First-principles data

Crystal, Symmetry, Case, Functional, Remark, Result, measured
MnAl6, "Cmcm, No. 63", strained +1.2% in shear between [001] and [100], HSE06, -, density of states within about 0.4 eV of the Fermi level 0.218 states/eV per atom, -
YAB (YAl3B4O12), -, 8 GPa, HSE06+BSE, -, binding energy of the lowest direct exciton 1.392 eV; energy of the lowest bright exciton 6.492 eV; refractive index at 589 nm with excitons 1.821, "YAl3B4O12 (R32) at ambient pressure: refractive index 1.6869 (at 1064 nm, along c)"
Sc2MnAgC, P4/mmm, -, MACE-MPA-0 (machine-learned potential), -, shear modulus (Hill average) 47.18 GPa; Young's modulus (Hill average) 116.9 GPa; Poisson's ratio (Hill average) 0.238; longitudinal speed of sound in a polycrystal 4.970 km/s; transverse speed of sound in a polycrystal 2.913 km/s; elastic Debye temperature 383.1 K, -
Sr4TaNbN2O6, Amm2, -, TASK, doubtful, mean electron mass 0.34 m_e, -